At the HSE06 level, the point defect Zn_Si in 4H-silicon carbide (4H polytype, charge -1, spin 1/2, on the hexagonal site of Si, about Cs symmetry, nucleus: C with 3 Si at 1.85 to 1.86 Å and 1 Zn at 2.17 Å, with the most spin) shows an isotropic ¹³C hyperfine coupling constant of 52.6 MHz, a ¹³C anisotropic hyperfine parameter b (A∥ = a + 2b) of 45.4 MHz, a Voronoi atomic spin population ρ of 0.482 electrons, a N_s↑ − N_s↓ in the atom's PAW sphere of 0.016 electrons and a N_p↑ − N_p↓ in the atom's PAW sphere of 0.258 electrons. At the transition-state theory on HSE06-D3(BJ)//r2SCAN+rVV10 level, the reaction Hhfac → hfac* + H* (by O-H scission, opening one of the surface's Si-O bonds; Hhfac = hexafluoroacetylacetone (enol)) on methylated a-SiO2 (SiOCH model) with 2.8 Si-CH3 and 1.4 OH per nm² (1.45 nm² surface unit cell, gas-phase pressure of 10 Pa) (remark: r2SCAN+rVV10 missed its lab check on sticking probabilities; one patch of a glass that a learned potential made; the slab may have a lower form; with estimated vibrations) shows a log10 of the rate constant from the adsorbed state in s⁻¹ at 250 °C of -6.0. At the r2SCAN-D4//ωB97X-D3(BJ) level, the dipolar dissociation (DD) channel e⁻ + CH2SiH3 → H⁻ + [SiH2CH2]⁺ + e⁻ (gas phase) (parent molecule: silylmethyl radical) (remark: not checked against measurements) shows a 0 K thermochemical threshold energy of 10.44 eV. At the r2SCAN+rVV10 level, Ta4/Co(0001) (adsorption only, no surface reaction) (remark: this method missed its lab check) shows an energy of the heaped or upright form less the flat-lying form of 0.97 eV. At the r2SCAN + T-matrix and Boltzmann transport level, Be on Si's site in diamond cubic Si in Fd-3m (charge -2, no free-carrier scattering, 1e20 defects/cm³) (remark: this method missed its lab check on dopants that give free carriers) shows a ⟨τ_ph-def⁻¹⟩ at 1 THz (IFC perturbation only) of 0.019 ns⁻¹, a ⟨τ_ph-def⁻¹⟩ at 1.5 THz (IFC perturbation only) of 0.10 ns⁻¹, a ⟨τ_ph-def⁻¹⟩ at 2 THz (IFC perturbation only) of 0.34 ns⁻¹, a ⟨τ_ph-def⁻¹⟩ at 3 THz (IFC perturbation only) of 2.9 ns⁻¹, a ⟨τ_ph-def⁻¹⟩ at 4 THz (IFC perturbation only) of 22 ns⁻¹ and a ⟨τ_ph-def⁻¹⟩ at 6 THz (IFC perturbation only) of 27 ns⁻¹. At the HSE06 on r2SCAN geometries level, a Zn atom (bonded to 4 O; 3.50 Å from the defect) at an O vacancy (charge 0; the missing O was bonded to 2 In and 2 Zn; nearest metals Zn at 2.1 Å, In at 2.3 Å, Zn at 2.3 Å, In at 2.5 Å and Zn at 2.9 Å) in amorphous In-Ga-Zn-O (In:Ga:Zn = 5:1:6) (remark: such values missed their lab check; a learned potential made the glass; it may ionize in a larger cell) shows a ⁶⁷Zn quadrupolar coupling constant C_Q of 24.1 MHz. At the ωB97M-V//ωB97X-D3(BJ) level, dissociative electron attachment to gas-phase ZnClI yielding ZnI⁻ + Cl (remark: not checked against measurements) shows a 0 K thermochemical threshold energy of 2.00 eV. According to ωB97M(2)//PBE0-D3(BJ), the gas-phase reaction TiH(OtBu)3 → Ti(OtBu)2 + tBuOH (remark: not checked against measurements; the saddle lies below the separated products; the program warned about an electronic state; the products need a change of spin) has a H_TS − H_reactants at 298 K, single step of 241.1 kJ mol⁻¹. At the r2SCAN+rVV10 level, W on In's site in zinc-blende InAs in F-43m (remark: the spin is unsure) shows a number of unpaired electrons (q = +1) of 2 and a local magnetic moment on the W atom in charge state +1, within its PAW sphere of 1.52 μB. At the HSE06 on r2SCAN geometries level, a Ga atom (neighbours O at 1.84, 1.85, 1.87 and 1.88 Å; nearest metal Ga at 3.07 Å; 3.31 Å from the defect) at an O vacancy (charge +1; the missing O was bonded to 2 In and 1 Ga; nearest metals In at 1.1 Å, In at 2.4 Å, Ga at 2.9 Å, Ga at 3.3 Å and Zn at 3.7 Å) in amorphous InGaZnO4 (cooled at 270 K/ps) (remark: a learned potential made the glass; the structure isn't a minimum in HSE06; this form is never the stable one in HSE06) shows a N_s↑ − N_s↓ in the atom's PAW sphere of 0.002 electrons, a n_p↑ − n_p↓ within the atomic PAW sphere of -0.001 electrons and a local d spin magnetization in the PAW sphere of 0.002 electrons. At the transition-state theory on HSE06-D3(BJ)//r2SCAN+rVV10 level, the reaction [C5H7O2]* + HfCl4 → Cl* + [C5H7O2]HfCl3* at a full inhibitor layer of acetylacetone (enol) (bound by Hacac + OH* → C5H7O2* + H2O; 2.8 per nm²) on Cu2O(100) with 5.6 bridging OH per nm² (a model of copper's native oxide) (1.43 nm² cell, gas at 10 Pa) (remark: not checked against measurements; a product has no bond to the surface, and might desorb; from a constrained structure, not a true saddle; other bonds change too; the product can fall back, so it assumes a further step that takes 1 s; with estimated vibrations) shows a log10 of the net turnover frequency in s⁻¹ at 150 °C, neglecting competing reactions of -1.1, a log10 of the net turnover frequency in s⁻¹ at 250 °C, neglecting competing reactions of -2.0 and a log10 of the net turnover frequency in s⁻¹ at 350 °C, neglecting competing reactions of -3.6. At the r2SCAN+rVV10 level, a T-phase (P42/nmc) HfO2 (100) film with 8 layers of metal ions and vacuum on both sides (Miller indices referred to a 3.6 × 3.6 × 5.2 Å cell, 3 H2O adsorbed per 37 Å² surface cell on each side) (remark: not checked against measurements; it may have no barrier to the lower form; only metastable) shows a distance between cation planes 1 and 2, counting inward from the surface (average of top and bottom faces) of 1.501 Å, a distance between cation planes 2 and 3, counting inward from the surface (average of top and bottom faces) of 1.979 Å, a distance between cation planes 3 and 4, counting inward from the surface (average of top and bottom faces) of 1.683 Å and a distance between cation planes 4 and 5, counting inward from the surface (average of top and bottom faces) of 1.870 Å. According to DD-RSH-CAM, the point defect Sn_Al in aluminum antimonide (AlSb) (remark: spin-orbit coupling matters here, and is left out; a lower state may be missing; a charge may not be stable; this method missed its lab check) has a charge-state transition level (+/0) referenced to the VBM of 1.49 eV, a donor ionization energy (+/0) of 0.30 eV, an acceptor ionization energy (0/-) of 1.56 eV and a charge-state transition level (0/-) under the CBM of 0.23 eV. At the PBEsol level, the 8-formula-unit CaTiO3 perovskite supercell with 3 Hf substituted for Ti (single quasirandom supercell with P1 symmetry at zero stress, pseudocubic axes a, b, c from shortest to longest) (remark: not checked against measurements; includes local shifts around the defects) shows an avg. Ti polar shift ∥ a of 0.062 Å, an average polar displacement of Ti along b of 0.039 Å and a polar displacement parallel to c averaged over titanium sites of 0.020 Å. At the ωB97M-V//ωB97X-D3(BJ) level, the gas-phase dissociation GeCl2(OEt)⁻ → GeCl2⁻ + OEt (remark: not checked against measurements; a structure keeps a stray imaginary mode) shows a D(0 K) of 3.73 eV. According to harmonic transition-state theory on optB88-vdW//rev-vdW-DF2, the reaction AlH(N(CH3)3)* → Al(N(CH3)3)* + H* on Al-terminated Al3Ti(110) (remark: the same calculation in rev-vdW-DF2 missed its lab check on barriers; the saddle has no imaginary mode on a rigid slab) has a log₁₀ of the forward rate constant k_f (s⁻¹) at 200 °C of 7.6, a log₁₀ of the forward rate constant k_f (s⁻¹) at 300 °C of 8.5, a log₁₀ of the forward rate constant k_f (s⁻¹) at 400 °C of 9.1 and a log10 of the reverse reaction rate per site in s⁻¹ at unit coverages and 300 °C of 10.0. According to rev-vdW-DF2 on r2SCAN+rVV10 geometries, the reaction P-O + NH3 → P-NH2 + H-O of one molecule with one P-O bond in borophosphosilicate glass with three B and two P to 14 Si (modelled as Si28B6P4O75) (at one 1.56 Å bond picked as typical, with the attacked P bonded to 4 O, and the leaving O to 1 P and 1 Si at an angle of 151° to the bond) (remark: not checked against measurements; the glass is a bond-switching model) has a reactant complex energy with respect to the isolated molecule and the empty glass of -0.31 eV. At the rev-vdW-DF2 level, the reaction C2H4* → 2 CH2* on Si-terminated C49-TiSi2(021) (axes a < c < b) (remark: not checked against measurements) shows a Δ_rE for separately adsorbed species of 0.01 eV. At the PBE0-D3(BJ) level, the gas-phase reaction HfCl4(OH2) → HfCl4 + H2O shows a reactant Hf-O distance to the leaving group of 2.346 Å, a total Wiberg-Mayer bond order to the leaving ligand of 0.28, an inverse compliance constant of the breaking bond of 63 N/m, a Σq_Bader over the atoms of the leaving ligand, reactant state of 0.04 e and an electronic dissociation energy to unrelaxed fragments of 95 kJ mol⁻¹. At the CCSD(T)//PBE0-D3(BJ) level, the gas-phase reaction [Ca(NH2)2]2 → 2 Ca(NH2)2 (remark: not checked against measurements) shows a dissociation enthalpy at 298 K of 316.1 kJ mol⁻¹. According to HSE06 on r2SCAN geometries, a Ga atom (neighbours O at 1.82, 1.84 and 1.85 Å; nearest metal Ga at 2.75 Å; 1.92 Å from the defect) with the most spin in its sphere at an O vacancy holding one H (charge 0; as H on metal; the missing O was bonded to 3 Ga; nearest metals Ga at 1.6 Å, Ga at 1.9 Å, Ga at 2.1 Å, Ga at 3.6 Å and Ga at 3.6 Å) in a-Ga-Zn-O (cation ratio Ga:Zn = 2:1) (remark: a learned potential made the glass; this form is never the stable one in HSE06) has a N_s↑ − N_s↓ in the atom's PAW sphere of 0.070 electrons, a n_p↑ − n_p↓ within the atomic PAW sphere of 0.092 electrons and a local d spin magnetization in the PAW sphere of 0.015 electrons. At the r2SCAN+rVV10//rev-vdW-DF2 level, cyclo-C(CC)CCC(CH3)(O)CHCH adsorbed on Ru(10-11) (remark: the same calculation in rev-vdW-DF2 missed its lab check) shows a formation energy referenced to gas-phase CH4, H2O and H2 of 10.19 eV. At the RPBE level, pseudomorphic Pd on Ta(100) (remark: the same calculation in r2SCAN+rVV10 missed its lab check on wetting) shows a per-atom atomization energy of the first adsorbed monolayer, to free atoms and the bare substrate of 4.56 eV and an E_buried − E_overlayer per film atom, for the first monolayer under the top substrate layer of 1.79 eV. According to r2SCAN, a nearest-neighbor O_N–H_i pair in gallium nitride (GaN) (charge 0, Cs symmetry, local vibrational mode: the 4th highest of 4, in a phonon gap) has a squared amplitude of the normalized mass-weighted eigenvector on a Ga atom 2.10 Å from the defect H of 0.02 and a vibration angle of the defect's O atom with respect to the c-axis of 51 degrees.